HZO (HfZrO4) [Cmmm, No. 65], cerium at the hafnium position / DD-RSH-CAM (remark: this charge state isn't settled) / distance from the Ce atom to its nearest neighbour, O (charge -1) 2.28 Å / displacement of the Ce atom from the lattice site (charge -1) 0.00 Å / distance from the Ce atom to its nearest neighbour, O (charge -2) 2.22 Å / displacement of the Ce atom from the lattice site (charge -2) 0.06 Å